r²SCAN+rVV10 gives a (111)-oriented monoclinic Cs2F7U surface in P2_1/c, #14 a surface formation energy of 0.2 J m-2.